{"formula": "Zr6C5 (1 1 0)", "sg": "No. 12", "case": "14.2 Å thick", "xc": "PET-MAD-S 1.6 (machine-learned potential)", "surface energy [J/m2]": 2.60}